1. VWO5 (I4mm): DFT (PBEsol) density 4.526 g/cm³, mean distance to the nearest neighbour 1.813 Å, lattice constant a 5.087 Å, lattice constant c 8.924 Å, mean distance from the V site to its 5 nearest neighbours 1.817 Å
2. CuZr (Cm), +1% biaxial strain in the (001) plane: DFT (PBEsol) theoretical band gap 0.00 eV
3. PdAuSn4Sb4 (C222): MACE-MPA-0 (machine-learned potential) volume 26.2 Å³/atom
4. LiBiCrO4 (P4322): PBE+U largest spin moment on one atom 2.030 μB
5. Hg2Zn2S3Se (P3m1): DFT (r2SCAN) volume 23.4 Å³/atom
6. CsKAgInCl6 (I-4m2): HSEsol theoretical band gap 2.11 eV
7. HfNbO4 (P-4m2), -1.2% uniaxial strain along [110]: DFT (PBE) volume 10.9 Å³/atom
8. cubic Laves phase Be2Ta, at 12 GPa: PET-OMAD-S (machine-learned potential) (remark: without LO-TO splitting) highest zone-center phonon frequency 672 cm-1